First-principles data

formula; case; theory; remark; result
uncoated GaN(10-10) substrate; ordered monolayer of the phosphonic acid C18H39O3P (R-PO(OH)2 → RPO3H* + H*, R = octadecyl, H* on a surface anion), 3.04 molecules per nm², 1 per cell; r2SCAN+rVV10 on rev-vdW-DF2 geometries; "not checked against measurements; protons moved, so the layer isn't quite the equation's product"; energy of reaction per attached molecule starting from the unfunctionalised substrate and the gas (negative if downhill) -6.91 eV
pristine Cu(100); ordered monolayer of the amine C6H7N (R-NH2 → RNH2*, R = phenyl), 4.51 molecules per nm², 2 per cell; r2SCAN+rVV10 on rev-vdW-DF2 geometries; "not checked against measurements; not every molecule is bonded to the surface"; energy of reaction per attached molecule starting from the unfunctionalised substrate and the gas (negative if downhill) -1.04 eV
uncoated RuAl(110) substrate; ordered monolayer of the phosphonic acid C10H6F17O3P (R-PO(OH)2 → RPO3H* + ½ H2, R = 1H,1H,2H,2H-perfluorodecyl), 2.28 molecules per nm², 2 per cell; BEEF-vdW on rev-vdW-DF2 geometries; "not checked against measurements; r2SCAN+rVV10's magnetism here may be an artefact"; "energy of reaction per attached molecule starting from the unfunctionalised substrate and the gas (negative if downhill) -2.16 eV; substrate workfunction (WF) before SAM deposition 4.92 eV"
pristine Mo(110); ordered monolayer of the alcohol C4H10O (R-OH → RO* + ½ H2, R = butyl), 4.09 molecules per nm², 2 per cell; BEEF-vdW on rev-vdW-DF2 geometries; not checked against measurements; "energy of reaction per attached molecule starting from the unfunctionalised substrate and the gas (negative if downhill) -1.61 eV; substrate workfunction (WF) before SAM deposition 4.80 eV"
pristine Pt(111); ordered monolayer of the carboxylic acid C11H5F17O2 (R-COOH → RCOO* + ½ H2, R = 1H,1H,2H,2H-perfluorodecyl), 3.75 molecules per nm², 1 per cell; r2SCAN+rVV10 on rev-vdW-DF2 geometries; not checked against measurements; "energy of reaction per attached molecule starting from the unfunctionalised substrate and the gas (negative if downhill) -1.30 eV; substrate workfunction (WF) before SAM deposition 5.84 eV"
pristine Rh(111); ordered monolayer of the alcohol C12H26O (R-OH → RO* + ½ H2, R = dodecyl), 5.36 molecules per nm², 1 per cell; r2SCAN+rVV10 on rev-vdW-DF2 geometries; not checked against measurements; "energy of reaction per attached molecule starting from the unfunctionalised substrate and the gas (negative if downhill) -1.23 eV; substrate workfunction (WF) before SAM deposition 5.25 eV"
uncoated AlN(10-10) substrate; ordered monolayer of the phosphonic acid C7H9O3P (R-PO(OH)2 → RPO3H* + H*, R = benzyl, H* on a surface anion), 3.24 molecules per nm², 1 per cell; r2SCAN+rVV10 on rev-vdW-DF2 geometries; "not checked against measurements; protons moved, so the layer isn't quite the equation's product"; energy of reaction per attached molecule starting from the unfunctionalised substrate and the gas (negative if downhill) -7.35 eV
rutile SnO2, clean (110) surface; ordered monolayer of C6H6O (R-OH → RO* + H*, R = phenyl, H* on a surface anion), 2.33 molecules per nm², 1 per cell; BEEF-vdW on rev-vdW-DF2 geometries; "not checked against measurements; sensitive to the slab's thickness"; energy of reaction per attached molecule starting from the unfunctionalised substrate and the gas (negative if downhill) -1.68 eV
pristine Ir(111); ordered monolayer of the thiol C7H8S (R-SH → RS* + ½ H2, R = benzyl), 5.24 molecules per nm², 2 per cell; BEEF-vdW on rev-vdW-DF2 geometries; "not checked against measurements; a thicker slab probably binds a little more strongly"; energy of reaction per attached molecule starting from the unfunctionalised substrate and the gas (negative if downhill) -1.32 eV
theta-TaN(0001) terminated by Ta; ordered monolayer of the phosphonic acid C4H11O3P (R-PO(OH)2 → RPO3H* + ½ H2, R = butyl), 3.36 molecules per nm², 1 per cell; BEEF-vdW on rev-vdW-DF2 geometries; "not checked against measurements; the uncoated surface has a lower, rebuilt form; a packing that reacted further is lower, so the layer may not last"; energy of reaction per attached molecule starting from the unfunctionalised substrate and the gas (negative if downhill) -2.62 eV
bare β-Mo2N(001); ordered monolayer of the carboxylic acid C13H26O2 (R-COOH → RCOO* + ½ H2, R = dodecyl), 3.69 molecules per nm², 2 per cell; optB88-vdW on rev-vdW-DF2 geometries; "not checked against measurements; r2SCAN+rVV10's magnetism here may be an artefact; the uncoated surface has a lower, rebuilt form"; energy of reaction per attached molecule starting from the unfunctionalised substrate and the gas (negative if downhill) -3.73 eV
clean (101) facet of anatase-phase TiO2; ordered monolayer of the sulfonic acid C10H5F17O3S (R-SO3H → RSO3* + H*, R = 1H,1H,2H,2H-perfluorodecyl, H* on a surface anion), 2.58 molecules per nm², 1 per cell; BEEF-vdW on rev-vdW-DF2 geometries; not checked against measurements; energy of reaction per attached molecule starting from the unfunctionalised substrate and the gas (negative if downhill) -2.28 eV
pristine Ag(111); ordered monolayer of the phosphonic acid C12H11O3P (R-PO(OH)2 → RPO3H* + ½ H2, R = biphenyl-4-yl), 4.63 molecules per nm², 2 per cell; r2SCAN+rVV10 on rev-vdW-DF2 geometries; not checked against measurements; "energy of reaction per attached molecule starting from the unfunctionalised substrate and the gas (negative if downhill) -2.07 eV; substrate workfunction (WF) before SAM deposition 4.53 eV"
bare WC(0001), ending in W; ordered monolayer of the amine C10H6F17N (R-NH2 → RNH2*, R = 1H,1H,2H,2H-perfluorodecyl), 2.28 molecules per nm², 1 per cell; rev-vdW-DF2; not checked against measurements; "energy of reaction per attached molecule starting from the unfunctionalised substrate and the gas (negative if downhill) -1.96 eV; area-normalized reaction energy with respect to the uncoated substrate and the vapor (negative values favorable) -4.5 eV/nm²; substrate workfunction (WF) before SAM deposition 5.10 eV"
pristine Al(111); ordered monolayer of the thiol C12H10S (R-SH → RS* + ½ H2, R = biphenyl-4-yl), 4.15 molecules per nm², 2 per cell; BEEF-vdW on rev-vdW-DF2 geometries; "not checked against measurements; a thicker slab binds a little more weakly"; energy of reaction per attached molecule starting from the unfunctionalised substrate and the gas (negative if downhill) -1.31 eV
bare Ni(111); ordered monolayer of the sulfonic acid C12H26O3S (R-SO3H → RSO3* + ½ H2, R = dodecyl), 4.81 molecules per nm², 1 per cell; BEEF-vdW on rev-vdW-DF2 geometries; not checked against measurements; "energy of reaction per attached molecule starting from the unfunctionalised substrate and the gas (negative if downhill) -1.50 eV; substrate workfunction (WF) before SAM deposition 5.28 eV"
pristine Nb(110); ordered monolayer of the carboxylic acid C19H38O2 (R-COOH → RCOO* + ½ H2, R = octadecyl), 4.34 molecules per nm², 1 per cell; r2SCAN+rVV10 on rev-vdW-DF2 geometries; "not checked against measurements; a carboxylate has bent over, and binds through its carbon too"; energy of reaction per attached molecule starting from the unfunctionalised substrate and the gas (negative if downhill) -4.84 eV
pristine Au(111); ordered monolayer of the carboxylic acid C8H8O2 (R-COOH → RCOO* + ½ H2, R = benzyl), 3.43 molecules per nm², 1 per cell; BEEF-vdW on rev-vdW-DF2 geometries; "not checked against measurements; without the herringbone reconstruction"; "energy of reaction per attached molecule starting from the unfunctionalised substrate and the gas (negative if downhill) 0.15 eV; substrate workfunction (WF) before SAM deposition 5.35 eV"
bare Ta(110); ordered monolayer of the phosphonic acid C11H26NO3P (R-PO(OH)2 → RPO3H* + ½ H2, R = 11-aminoundecyl), 3.72 molecules per nm², 2 per cell; optB88-vdW on rev-vdW-DF2 geometries; not checked against measurements; energy of reaction per attached molecule starting from the unfunctionalised substrate and the gas (negative if downhill) -4.52 eV
bare RuO2(110); ordered monolayer of the alcohol C8H18O (R-OH → RO* + H*, R = octyl, H* on a surface anion), 5.1 molecules per nm², 2 per cell; optB88-vdW on rev-vdW-DF2 geometries; "not checked against measurements; r2SCAN+rVV10's magnetism here may be an artefact; protons moved, so the layer isn't quite the equation's product; without spin, though the layer may be magnetic"; energy of reaction per attached molecule starting from the unfunctionalised substrate and the gas (negative if downhill) -2.33 eV
clean wurtzite ZnO(10-10) slab; ordered monolayer of the alcohol C10H5F17O (R-OH → RO* + H*, R = 1H,1H,2H,2H-perfluorodecyl, H* on a surface anion), 1.99 molecules per nm², 1 per cell; BEEF-vdW on rev-vdW-DF2 geometries; not checked against measurements; energy of reaction per attached molecule starting from the unfunctionalised substrate and the gas (negative if downhill) -2.02 eV
pristine W(110); ordered monolayer of the thiol C11H25NS (R-SH → RS* + ½ H2, R = 11-aminoundecyl), 4.04 molecules per nm², 2 per cell; r2SCAN+rVV10 on rev-vdW-DF2 geometries; not checked against measurements; "energy of reaction per attached molecule starting from the unfunctionalised substrate and the gas (negative if downhill) -3.57 eV; substrate workfunction (WF) before SAM deposition 5.02 eV"
bare Co(0001); ordered monolayer of the thiol C18H38S (R-SH → RS* + ½ H2, R = octadecyl), 5.44 molecules per nm², 2 per cell; r2SCAN+rVV10 on rev-vdW-DF2 geometries; not checked against measurements; "energy of reaction per attached molecule starting from the unfunctionalised substrate and the gas (negative if downhill) -3.17 eV; substrate workfunction (WF) before SAM deposition 5.12 eV"
fully H-terminated diamond (111), i.e. one H atop each top-layer C; ordered monolayer of the alkene C6H12 (C-H* + R-CH=CH2 → C-CH2CH2R*, R = butyl), 3.65 molecules per nm², 1 per cell; optB88-vdW on rev-vdW-DF2 geometries; not checked against measurements; energy of reaction per attached molecule starting from the unfunctionalised substrate and the gas (negative if downhill) -0.72 eV
uncoated NiAl(110) substrate; ordered monolayer of the thiol C12H10S (R-SH → RS* + ½ H2, R = biphenyl-4-yl), 3.46 molecules per nm², 2 per cell; optB88-vdW on rev-vdW-DF2 geometries; not checked against measurements; energy of reaction per attached molecule starting from the unfunctionalised substrate and the gas (negative if downhill) -1.92 eV
bare tetragonal SrTiO3(001), TiO2-ended; ordered monolayer of the phosphonic acid C4H11O3P (R-PO(OH)2 → RPO3H* + H*, R = butyl, H* on a surface anion), 2.2 molecules per nm², 2 per cell; r2SCAN+rVV10 on rev-vdW-DF2 geometries; not checked against measurements; energy of reaction per attached molecule starting from the unfunctionalised substrate and the gas (negative if downhill) -3.68 eV
pristine Re(0001); ordered monolayer of the phosphonic acid C10H6F17O3P (R-PO(OH)2 → RPO3H* + ½ H2, R = 1H,1H,2H,2H-perfluorodecyl), 2.54 molecules per nm², 1 per cell; BEEF-vdW on rev-vdW-DF2 geometries; not checked against measurements; "energy of reaction per attached molecule starting from the unfunctionalised substrate and the gas (negative if downhill) -2.29 eV; substrate workfunction (WF) before SAM deposition 5.24 eV"
bare β-Ga2O3(010); ordered monolayer of the sulfonic acid C18H38O3S (R-SO3H → RSO3* + H*, R = octadecyl, H* on a surface anion), 2.91 molecules per nm², 2 per cell; BEEF-vdW on rev-vdW-DF2 geometries; "not checked against measurements; the uncoated surface has a lower, rebuilt form"; energy of reaction per attached molecule starting from the unfunctionalised substrate and the gas (negative if downhill) -3.77 eV
Ge(111) surface whose outermost atoms are each bonded to one terminal H; ordered monolayer of the alkene C20H40 (Ge-H* + R-CH=CH2 → Ge-CH2CH2R*, R = octadecyl), 3.61 molecules per nm², 1 per cell; rev-vdW-DF2; not checked against measurements; "energy of reaction per attached molecule starting from the unfunctionalised substrate and the gas (negative if downhill) -2.81 eV; area-normalized reaction energy with respect to the uncoated substrate and the vapor (negative values favorable) -10.1 eV/nm²"
bare TiC(100); ordered monolayer of the thiol C10H5F17S (R-SH → RS* + ½ H2, R = 1H,1H,2H,2H-perfluorodecyl), 3.57 molecules per nm², 2 per cell; optB88-vdW on rev-vdW-DF2 geometries; not checked against measurements; energy of reaction per attached molecule starting from the unfunctionalised substrate and the gas (negative if downhill) -1.87 eV